1. CdPbGeO4 (space group No. 26), (100) biaxial strain, ε = +0.8%: r2SCAN density of states within about 0.4 eV of the Fermi energy 0.098 states/eV per atom, strain-induced change in total energy 0.698 meV/atom, avg. in-plane stress (+ = tension) 1.014 GPa
2. La2Cr4Si3GeC2 (space group No. 107): LDA+SOC density of states within about 0.4 eV of the Fermi energy 0.914 states/eV per atom, maximum spin magnetic moment on a single atom 0.152 μB, maximum absolute local orbital moment 0.001 μB
3. RuZn2Pd (space group Cmmm): vdW-DF-C09 density of states within about 0.4 eV of the Fermi energy 0.811 states/eV per atom
4. AlB2-type titanium diboride (space group No. 191): HSEsol density of states within about 0.4 eV of the Fermi energy 0.116 states/eV per atom
5. SrP (space group No. 12): r2SCAN density of states within about 0.4 eV of the Fermi energy 0.596 states/eV per atom, maximum phonon frequency at Γ (simulation cell) 524.6 cm-1
6. copper carbodiimide (space group No. 63), at the lattice parameters of NiCN2: PBEsol+SOC density of states within about 0.4 eV of the Fermi energy 0.536 states/eV per atom
7. CaMg2La (space group Immm): r2SCAN density of states within about 0.4 eV of the Fermi energy 0.830 states/eV per atom
8. Cr2MoMn (space group R-3m): r2SCAN (remark: doubtful) density of states within about 0.4 eV of the Fermi energy 0.684 states/eV per atom, spin polarisation near the Fermi level 49.45 %, maximum phonon frequency at Γ (simulation cell) 267.5 cm-1, maximum spin magnetic moment on a single atom 3.519 μB